| formula | space group | case | theory | remark | result |
|---|---|---|---|---|---|
| (100) face of bare copper | - | ordered monolayer of the phosphonic acid C4H11O3P (R-PO(OH)2 → RPO3H* + ½ H2, R = butyl), packing density 4.51 molecules/nm², 2 per supercell | BEEF-vdW on rev-vdW-DF2 geometries | this kind of calculation missed its lab check; such changes were mostly too negative | work function change upon coating -0.78 eV |
| hydroxylated α-Al2O3(0001) (5.1 terminal OH/nm², 5.1 bridging OH/nm²) | - | band of the antisymmetric Al-O stretch of OH bonded to three Al (mixed with the skeletal bend at OH bonded to three Al; bend of OH bonded to Al; 7 modes per cell), 1.4 nm² supercell | PBEsol | such values missed their lab check in r2SCAN+rVV10 | intensity-weighted mean harmonic frequency 614 cm-1 |
| amorphous InGaZnO4 (a-InGaZnO4) | - | In atom (bonded to 5 O; to 6 O without the defect; 2.46 Å from the defect) at an O vacancy holding one H (charge -1; as H on metal; the missing O was bonded to 2 In and 2 Zn; nearest metals In at 2.0 Å, Zn at 2.0 Å, In at 2.5 Å, Zn at 2.8 Å and Ga at 3.6 Å) | r²SCAN | such values missed their lab check, which had only other elements; a learned potential made the glass; it may ionize in a larger cell; metals trap two of the electrons, and in HSE06 such forms are almost never as stable as charge +1; the sign means little, as η is near 1 | C_Q(¹¹⁵In) 244 MHz; asymmetry η_Q of the quadrupole coupling tensor 0.94 |
| O vacancy near the amorphous SiO2/amorphous InGaZnO4 interface | - | 1.3 Å into the amorphous InGaZnO4 from interface 1, total charge +2, reaction: H in the O vacancy + H on a nearby anion → the vacancy + H2 | r2SCAN + harmonic transition-state theory | one path at one site in one model; only H's modes are counted; no tunnelling; not checked against measurements | k_H/k_D for the forward reaction at 125 °C 2.5; k_H/k_D for the forward reaction at 400 °C 1.9; k_r,H/k_r,D at 125 °C 1.9; k_r,H/k_r,D at 400 °C 1.8 |
| isolated Ga⁰–Sr⁰ atom pair | - | lowest state found, a positive value means Sr is the positive end of the dipole | scalar-relativistic r2SCAN | - | dipole moment at a separation of 0.25 Å -1.54 D; dipole moment at a separation of 0.3 Å 3.93 D; dipole moment at a separation of 0.35 Å 4.31 D; dipole moment at a separation of 0.4 Å 0.38 D; dipole moment at a separation of 0.45 Å 2.92 D; dipole moment at a separation of 0.5 Å 2.28 D |
| AlH3(N(CH3)3) on Al3Ta(110), Al termination | - | - | detailed balance with unit sticking on r2SCAN+rVV10//rev-vdW-DF2 | the same calculation in rev-vdW-DF2 missed its lab check on binding energies | log10 k_des (s⁻¹) at 200 °C -1.2; log10 k_des (s⁻¹) at 300 °C 2.1; log10 k_des (s⁻¹) at 400 °C 4.4 |
| adsorbate-free cubic-phase TaN(100) with structural distortion | - | C atom (in CO; bonded to O, and to N of the surface) of reacted CO (turned into CNO (with N from the slab, on Ta)), surface coverage 0.65 nm⁻² | r2SCAN ΔSCF on r2SCAN+rVV10 geometries | not checked against measurements; the thin slab distorts; the surface is metastable, as it has a lower form; includes a rearrangement of the slab; the slab is probably too thin, so it may be 0.4 eV off; other products may be lower | ΔBE(C 1s) vs. C bonded to O in CO(g) (adsorbate-free surface work function Φ added) -5.35 eV; C 1s binding-energy shift excluding final-state relaxation, relative to C bound to O in gaseous CO and aligned to the vacuum level by adding the adsorbate-free work function 0.03 eV; screening term in ΔE_B(C 1s) relative to O-bound C in CO(g), with the adsorbate-free work function φ added to the Fermi-referenced E_B -5.38 eV |
| an isolated pair of neutral Al and Co atoms | - | lowest electronic state found, spin-unrestricted | scalar-relativistic MP2 | unlike r2SCAN's | N↑ − N↓ at 1 Å separation 2; N↑ − N↓ at 1.4 Å separation 0.00; N↑ − N↓ at 1.5 Å separation 0.00; N↑ − N↓ at 1.6 Å separation 0.00 |
| the gas-phase dissociative ionization e⁻ + Ti(NMe2)(OH)3 → Ti(OH)3⁺ + NMe2 + 2 e⁻ | - | - | ωB97M-V//ωB97X-D3(BJ) | not checked against measurements | minimum energy thermochemically required for the reaction at 0 K 10.32 eV |
| clean (10-10)-oriented AlN surface | - | Cl atom (bonded to Al, and to Al of the surface; one of 2 alike) of intact adsorbed AlCl3, surface coverage 1.08 nm⁻² | r2SCAN+rVV10 | at best metastable, as a reacted form is lower | chlorine–aluminum bond length 2.41 Å; r(Cl_ads–Al_surf) 2.34 Å; height h above the top non-H atom of the adsorbate-free slab 2.1 Å |
| gas-phase dissociative electron attachment e⁻ + Hf(tBu)(OMe)3 → Hf(OMe)3 + tBu⁻ | - | - | PBE0-D3(BJ)//ωB97X-D3(BJ) | not checked against measurements | minimum energy thermochemically required for the reaction at 0 K 2.98 eV |
| Ba interstitial in a-SiO2 | - | defect charge 0, energetically preferred site of each cell, arithmetic mean over cells | r²SCAN | a learned potential made the glass | Bader charge on the Ba atom 1.68 e; total spin magnetic moment 0 Bohr magnetons |
| gaseous Zr(OEt) | - | name: ethoxozirconium | ωB97M-V//ωB97X-D3(BJ) | - | change in electronic energy from doublet to quartet 0.40 eV |
| tetragonal WSi2 (tungsten silicide) | No. 139 | randomly distributed O interstitials, N_defects/N_sites = 5.8/100, static ions, directional average | PBEsol + Kubo-Greenwood | not checked against measurements; over 15% unsure, as the sampled cells differ; the extrapolation to zero broadening is over 20% unsure; the cells have too few levels near the Fermi level for a sure extrapolation; the host has few or slow carriers, so it may be off severalfold | electrical resistivity in the T → 0 limit 250 μΩ·cm; specific residual resistivity of the defects ρ_0/c 43 μΩ cm per % of sites |
| amorphous In-Ga-Zn-O (In:Ga:Zn = 2:1:1) | - | O atom (of a hydroxyl; neighbours Ga at 1.92 Å (which has 5 O), Zn at 2.03 Å (5 O), In at 2.35 Å (4 O); H at 0.975 Å; 0.98 Å from the defect) at interstitial H (charge -1; as a hydroxyl; nearest metals Ga at 2.4 Å, Zn at 2.6 Å, Ga at 2.6 Å, Ga at 2.6 Å and In at 2.9 Å) | r²SCAN | not checked against measurements; a learned potential made the glass; the structure isn't a minimum in HSE06; metals trap two of the electrons, and in HSE06 such forms are almost never as stable as charge +1; includes a lasting rearrangement of the glass; without the cell's charged background, about 0.2 eV higher per unit of positive charge; with the core hole its sign may differ | initial-state chemical shift of the O 1s binding energy from its mean in the defect-free film 1.72 eV; initial-state O 1s core-level shift (CLS) from the same atom's binding energy in the pristine structure 1.33 eV |
| GaP | F-43m | Be on Ga's site at the intrinsic stacking fault on (111), charge -1, relative to its site in the bulk on the polar fault's lower-energy side | r2SCAN (VASP) | not checked against measurements; uncertain by about 0.005 eV from the potential step across the fault | E_seg (hexagonal stacking, 0.4 Å from the fault midplane toward the cation face) 0.043 eV; relative defect energy ΔE at a hexagonal (h) site 2.8 Å from the fault mid-plane towards the anion-polar face 0.032 eV; site energy at 3.6 Å from the fault center toward the cation face (cubic stacking) 0.014 eV; segregation energy E_seg (negative if favorable) in locally cubic stacking, 5.9 Å from the fault center on the anion-face side 0.005 eV; site energy at 9.9 Å from the fault center toward the cation face (cubic stacking) -0.001 eV |
| Si(111), with one H on each top Si atom | - | etch step (*Si)3SiH + H2O(g) → (*Si)2SiH(OH) + *SiH (H2O breaking the Si-Si back bond), 1.15 nm² cell | r2SCAN+rVV10 | - | d_Si-O (new bond, product) 1.67 Å; d_Si-H (new bond, product) 1.50 Å |
| the reaction 3 Rh(CH2CHCH2)(CO)2(g) + 4 SiH3N(CH3)2(g) → Rh3Si4(s) + 3 CH3CHCH2(g) + 4 HN(CH3)2(g) + 6 CO(g) + 5/2 H2(g) | - | - | ωB97M-V with measured sublimation enthalpies and rev-vdW-DF2's formation energy of the solid | this method missed its lab check | ΔH_r at 298 K -5.51 eV |
| the first intermediate in the aqueous cleavage of the Ti-O bond of Ti(OH)2F-OTi(OH)3 (a cluster model of TiO2) by H2O2 (keeping its O-O bond) | - | 3 further explicit waters, etchant at 1 mol/L, a path on which the metal first binds the new group; at this point: with the bond whole and a new group other than water on the metal | B3LYP-D4/C-PCM | - | interatomic distance r(Ti-O) for the bond to the departing group 1.800 Å |
| electron-induced dipolar dissociation of gaseous Al(O)H into O⁻ and AlH⁺ | - | - | ωB97M-V//ωB97X-D3(BJ) | not checked against measurements | minimum energy thermochemically required for the reaction at 0 K 11.82 eV |
| OSG (SiCOH) with one methyl group per Si atom (modeled as Si22C22O33H66) | - | one Ar atom, min.-energy site, 1 cell, d(center–nearest atom) = 2.22 Å in pristine glass, min. contact d(Ar···H) = 2.74 Å | r2SCAN on r2SCAN+rVV10 geometries | not checked against measurements; the glass is a bond-switching model | E_sol (vs. free gas, < 0 if bound) 0.03 eV |
| cubic Ru (elemental ruthenium) | No. 225 | Ga solute atom at an Ru lattice site, coherent TB on (111), | r²SCAN | not checked against measurements; the reference site may not be converged | ΔE_seg (site adjacent to the fault plane, nearest position, negative = segregation favored) 0.141 eV; segregation energy at the lowest-energy site near the fault (negative = bound) -0.060 eV |
| initially clean diamond(100)-(2×1) with symmetric dimers after adsorption of 23.7 F atoms per nm² | - | surface unit cell of 1.01 nm² | r2SCAN+rVV10 | a rebuilt layer, which a real surface needn't reach; from a provisional projection; r2SCAN+rVV10's magnetism here may be an artefact | arithmetic mean of the F-C ICOHP over added F atoms bonded to 1 C -13.04 eV; mean fluorine–carbon bond order (ICOBI) for added fluorine bound to 1 C 0.92 |
| beta-trisilicon tetranitride | - | N-site Ge (Ge(N)), 3-fold Si-coordinated N site, mean distance 1.74 Å, total magnetic moment 1 μB for q = -2 and 0 μB for q = -3 | HISS | it has rearranged away from the named sites; one charge is never the lowest (negative U); such values missed their lab check | reorganization energy in charge state -2, from the optimized geometry of charge state -3 1.83 eV; Huang–Rhys factor for lattice relaxation after the charge-state change -3 → -2, evaluated in charge state -2 33; energy of the effective phonon mode at charge -2, 1D configuration coordinate for the -2/-3 transition 52 meV; reorganization energy in charge state -3, from the optimized geometry of charge state -2 1.61 eV; Huang–Rhys factor for lattice relaxation after the charge-state change -2 → -3, evaluated in charge state -3 24; energy of the effective phonon mode at charge -3, 1D configuration coordinate for the -2/-3 transition 62 meV |
| hexagonal CdS (cadmium monosulfide) | No. 186 | (0001) intrinsic stacking fault with ...ABABCACA... stacking, repeat distance 47 Å | HSE06 on r2SCAN geometries | - | calculated bandgap narrowing 0.023 eV; VBM shift relative to the perfect crystal 0.006 eV; ΔE_c relative to the perfect crystal (positive = higher in energy) -0.016 eV; calculated E_g without the fault 2.194 eV |
| interstitial H in a non-crystalline In-Ga-Zn mixed oxide (In:Ga:Zn = 1:3:6 by moles of metal) | - | mean of the values at the individual sites | DD-PBE0 | a learned potential made the glass; not checked against measurements; in r2SCAN it would probably ionise first at some sites | E_a,min of a single metal-to-metal H hop, q = -1 0.79 eV |
| formation of SiH3SiH2* and HF* from Si2H6* and F* on Si-terminated MoSi2(10-11) (hexagonal phase) | - | - | harmonic transition-state theory on rev-vdW-DF2 | this method missed its lab check on barriers | log10(k_f/s⁻¹) at 200 °C, per site at unit coverages -4.2; log10(k_f/s⁻¹) at 300 °C, per site at unit coverages -1.4; log10(k_f/s⁻¹) at 400 °C, per site at unit coverages 0.6 |
| an isolated pair of neutral Y and Xe atoms | - | lowest electronic state found, relative to the separate atoms | scalar-relativistic LDA | not checked against measurements | interaction potential at an internuclear distance of 2.4 Å 1.659 eV; interaction potential at an internuclear distance of 2.6 Å 0.659 eV; interaction potential at an internuclear distance of 2.8 Å 0.208 eV; interaction potential at an internuclear distance of 3 Å 0.013 eV; interaction potential at an internuclear distance of 3.25 Å -0.078 eV; interaction potential at an internuclear distance of 3.5 Å -0.105 eV |
| Pt5Al3 | Pbam | r2SCAN structure, axes c < a < b | r2SCAN + Boltzmann transport with a constant mean free path | this method missed its lab check | ordinary low-field Hall coefficient R_H for B ∥ a at 295 K (negative for electrons) -8.48 ×10⁻¹⁰ m³/C; ordinary R_H at 295 K (H ∥ b, low-field limit, negative if electron-like) -4.95 ×10⁻¹⁰ m³/C; initial slope dρ_H/dB of the ordinary Hall resistivity at 295 K for B ∥ c (negative if electron-like) -3.42 ×10⁻¹⁰ m³/C; 295 K ordinary Hall coeff. (low field, avg. over directions, − for electrons, + for holes) -5.62 ×10⁻¹⁰ m³/C |
| amorphous Ga2O3 (a-Ga2O3) | - | O atom (bonded to 3 Ga; 3.45 Å from the defect) at an O vacancy holding two H (charge +2; as one H on metal and a hydroxyl; the missing O was bonded to 3 Ga; nearest metals Ga at 1.8 Å, Ga at 1.9 Å, Ga at 2.2 Å, Ga at 2.8 Å and Ga at 2.9 Å) | HSE06 on r2SCAN geometries | such values missed their lab check; a learned potential made the glass | ¹⁷O QCC (C_Q) 6.08 MHz |
| amorphous ternary oxide containing gallium and zinc in a mole ratio of 2 to 1 | - | O atom (bonded to 2 Ga and 1 Zn; 3.87 Å from the defect) at an O vacancy holding one H (charge -1; as H on metal; the missing O was bonded to 3 Ga; nearest metals Ga at 1.4 Å, Ga at 1.6 Å, Ga at 2.2 Å, Ga at 3.4 Å and Zn at 3.4 Å) | r²SCAN | such values missed their lab check; a learned potential made the glass; metals trap two of the electrons, and in HSE06 such forms are almost never as stable as charge +1 | ¹⁷O QCC (C_Q) 5.13 MHz; asymmetry η_Q of the quadrupole coupling tensor 0.42 |
| GaAs (gallium monoarsenide) | - | Sn-vacancy pair (Sn(Ga)–V(Ga)), charge -2, atom: Sn with 4 As at 2.59 to 2.63 Å, part of the defect | PBEsol ΔSCF on r2SCAN geometries | such values missed their lab check, which had only other elements; one k-point can split like atoms by about 0.3 eV | Sn 3d core-level shift with respect to Sn_Ga in the +1 charge state -0.79 eV |